DFT results

Q: What does RPBE//r²SCAN+rVV10 give for the reaction SiH2Cl2(g) → SiHCl2* + H* (dissociative adsorption) at neighbouring atoms of two dimers in one row (bare Si and bare Si) on 2×1-reconstructed clean Si(001) (surface supercell of 2.36 nm²) (remark: r2SCAN+rVV10 missed its lab check on barriers; the path was followed in a higher electronic state)?
A: The activation barrier (from the adsorbed state) is 0.20 eV, the transition-state energy (relative to the separated reactants) is 0.44 eV, the reverse barrier is 1.77 eV and the overall barrier (largest rise from any state to a later one) is 0.44 eV.

Task: estimate the ωB97M-V//r²SCAN+rVV10 with a CCSD(T) cluster correction result for the reaction O-SiH2I* + NH3 → O-SiH2(NH2)* + HI (co-reactant's ligand exchange; following O-H* + SiH2I2 → O-SiH2I* + HI; the grafted Si is bonded to one O of the surface) on α-cristobalite SiO2(101) surface with a single-silanol density of 4.9 nm⁻² (surface supercell of 1.63 nm²) (remark: r2SCAN+rVV10 missed its lab check on barriers; a lower path may exist; the saddle covers only part of the step).
Answer: activation barrier (from the adsorbed state) 0.66 eV, transition-state energy (relative to the separated reactants) 0.02 eV, reverse barrier (from an intermediate) 0.53 eV and overall barrier (largest rise from any state to a later one, desorption included) 0.66 eV